trigonal Pt3Co2Ru2Ge2Si2 (space group P3m1, trigonal) by optB86b-vdW (remark: doubtful: it includes the strain energy of another functional's geometry) => ΔH_mix relative to Ru2Co5Ge2Si2 (P3m1) and Ru2Pt5Ge2Si2 (P3m1) 44.63 meV per atom